First-principles data

substitution of H2O in [RuI(H2O)5]²⁺ by I⁻ to give [RuI2(H2O)4]⁺ in water / ωB97M-V/SMD//B3LYP-D4 with no outer waters (remark: this method missed its lab check; the method's mean absolute error on like measurements is 9.3 log units) / lg K for complex formation at 25 °C 8.0 / ΔG°_rxn(25 °C) -45.8 kJ/mol
gaseous InCl3(NMe3), name: trichloro(trimethylamine)indium / G0W0@ωB97X-D3(BJ)//ωB97X-D3(BJ) (remark: not checked against measurements) / binding energy of occupied level 14, counted from the highest, with levels of like energy grouped 24.2 eV / binding energy of occupied level 15, counted from the highest, with levels of like energy grouped 24.3 eV / binding energy of occupied level 16, counted from the highest, with levels of like energy grouped 25.2 eV / binding energy of occupied level 17, counted from the highest, with levels of like energy grouped 25.4 eV / binding energy of occupied level 18, counted from the highest, with levels of like energy grouped 25.6 eV / binding energy of occupied level 19, counted from the highest, with levels of like energy grouped 30.4 eV
reaction [ReO3(OH)(H2O)] + H3PO4 ⇌ [ReO3(H2PO4)(H2O)2] in aqueous solution, ligand, in any protonation state: phosphate / LC-ωPBE-D3(BJ)/SMD//B3LYP-D4 with no outer waters (remark: not checked against measurements, and ωB97M-V/SMD's mean absolute error on binding constants is 9.3 log units) / log K at 25 °C -0.7
alpha-Al2O3 in R-3c, La on Al's site next to a vacancy of O, net spin 0 μB at charge +2 and 1 μB at charge +1, in a metastable form at charge +2 / r²SCAN / ΔQ (+2/+1) 2.33 amu^½ Å / ΔR_max between charge states +2 and +1 0.19 Å